Task: estimate the PBE result for tetragonal RuHfPb2O6 (P4/mmm, tetragonal) (under an applied pressure of 9 GPa).
Answer: change in volume -4.971 %

Q: What does PBEsol give for SnCd2Se2Te (P3m1) (at 4.5 GPa)?
A: The change in volume is -6.146 %.

Task: estimate the PBE result for trigonal HfSi3C2Ge2 (P3m1, trigonal) (under an applied pressure of 8 GPa).
Answer: change in volume -5.528 %

Task: estimate the PBEsol result for tetragonal BiAuCs2Br6 (P4/mmm, tetragonal) (under an applied pressure of 3 GPa).
Answer: change in volume -8.768 %

Task: estimate the PBEsol result for tetragonal InGeSbTe4 (I-4m2, tetragonal) (under an applied pressure of 2 GPa).
Answer: change in volume -3.933 %

Task: estimate the r2SCAN result for tetragonal MoTiHf2N4 (P4mm, tetragonal) (under an applied pressure of 3 GPa).
Answer: change in volume -1.062 %

Q: What does rev-vdW-DF2 give for trigonal Ge2As2Te5 (P-3m1, trigonal) (under an applied pressure of 3 GPa)?
A: The change in volume is -5.541 %.

Q: What does r2SCAN+rVV10 give for hexagonal boron nitride (under an applied pressure of 2 GPa)?
A: The change in volume is -4.181 %.

Q: What does PBEsol give for hexagonal Ti5Zr (P-6m2, hexagonal) (under an applied pressure of 5 GPa)?
A: The change in volume is -3.974 %.

Q: What does PBE give for hexagonal Si3P4 (P63/m, hexagonal) (under an applied pressure of 2 GPa)?
A: The change in volume is -2.501 %.

Task: estimate the PBE result for Ga3PAs2 (P3m1) (at 2 GPa).
Answer: change in volume -2.806 %

Task: estimate the r2SCAN result for trigonal Ga2BAs3 (P3m1, trigonal) (under an applied pressure of 1 GPa).
Answer: change in volume -1.129 %

Q: What does PBEsol give for trigonal AlGa5N5P (P3m1, trigonal) (under an applied pressure of 16 GPa)?
A: The change in volume is -8.134 %.

Q: What does rev-vdW-DF2 give for trigonal WZrSnSe6 (P3m1, trigonal) (under an applied pressure of 4 GPa)?
A: The change in volume is -8.731 %.

Q: What does PBE+D3(BJ) give for hexagonal ReTaSe4 (P-6m2, hexagonal) (under an applied pressure of 1.5 GPa)?
A: The change in volume is -2.995 %.

Task: estimate the PBE+D3(BJ) result for trigonal Bi2SnSb2Te7 (P-3m1, trigonal) (under an applied pressure of 1 GPa).
Answer: change in volume -2.216 %

Task: estimate the PBE result for tetragonal TiHfPb2O6 (P4/mmm, tetragonal) (under an applied pressure of 4 GPa).
Answer: change in volume -2.249 %

Q: What does PBEsol give for tetragonal InAlCdTe4 (I-4, tetragonal) (under an applied pressure of 3 GPa)?
A: The change in volume is -7.840 %.

Task: estimate the PBEsol result for Li2La2Ti3O10 (I4/mmm) (at 8 GPa).
Answer: change in volume -6.465 %

Q: What does PBE give for rhombohedral CrAgSSe (R3m, rhombohedral) (under an applied pressure of 3 GPa)?
A: The change in volume is -3.842 %.

Task: estimate the PBE result for Rb2AgBiCl6 (P4/mmm) (at 4 GPa).
Answer: change in volume -13.72 %

Task: estimate the PBEsol result for trigonal GaCu2ScO4 (P-3m1, trigonal) (under an applied pressure of 3 GPa).
Answer: change in volume -1.975 %

Task: estimate the PBEsol result for trigonal disilicon carbide (P3m1, trigonal) (under an applied pressure of 6 GPa).
Answer: change in volume -4.036 %

Q: What does PBEsol give for tetragonal NiTaSi2 (I4/mmm, tetragonal) (under an applied pressure of 7.5 GPa)?
A: The change in volume is -3.450 %.